First-principles data

According to r²SCAN, B at the Σ13 (320)[001] symmetric tilt grain boundary in fcc Cu (one solute atom per 0.69 nm²) (remark: this method missed its lab check) has a solute trapping energy at the most stable trap site relative to an interstitial site in bulk Cu, negative if trapped of -1.58 eV.